Computed values

* MgMn2Fe2(PO4)4 (space group P1, triclinic): r2SCAN+U electron density of states mass 4.6 m_e, effective density of conduction states at 300 K 2.5e+20 per cm³, distance to the next conduction band of its spin 0.67 eV, hole density of states mass 17 m_e, effective density of valence states at 300 K 1.8e+21 per cm³, distance to the next valence band of its spin 0.29 eV